{"formula": "La₁₆AgBiIn₁₄O₄₈", "sg": "P1, #1", "xc": "r2SCANh", "bandgap calculated with spin–orbit coupling (SOC) [eV]": 1.71, "mass density [g/cm^3]": 7.23, "ΔE vs. competing phases [meV per atom]": 25}